Calculated properties

formula & symmetry & system & functional & remark & result & observed \\
\hline
AgAlO$_{2}$ (silver aluminum oxide) & P6$_{3}$/mmc & - & PBEsol & - & volumetric mass density 6.324 g cm⁻³; mean nearest-neighbour distance 1.962 Å; lattice parameter along the a axis 2.882 Å; c 12.18 Å; avg. NN distance at the Ag site (2 neighbors) 2.088 Å & a = 2.896, c = 12.219 Å (2H, single crystal, X-ray diffraction) \\
SnSi$_{5}$ & P3m1 & +1% equibiaxial strain in (0001) & PET-MAD-S 1.6 (machine-learned potential) & - & V/N 23 Å3/atom & - \\
Zn$_{4}$CdS$_{4}$Se & R3m & - & PBEsol & - & CBM effective mass 0.11 m₀ & - \\
LaTaO$_{4}$ (lanthanum orthotantalate) & I-4m2 & - & PBE & doubtful: it includes the strain energy of another functional's geometry & E$_{form}$ -3.1 eV atom⁻¹ & - \\
Pb$_{2}$LiC$_{4}$ & Amm2 & - & PBE & - & V/N 22 Å3/atom & - \\
half-Heusler LuNiBi & F-43m & - & PBEsol & - & V/N 21 Å3/atom & - \\
Mg$_{4}$GeBr$_{4}$ & P-43m & - & r2SCAN & doubtful: it includes the strain energy of another functional's geometry & E$_{form}$ -0.9 eV atom⁻¹ & - \\
SnSi$_{2}$O$_{6}$ & C222 & +4.5% equibiaxial strain in (001) & PBE & - & theoretical minimum vertical band gap 3.324 eV & - \\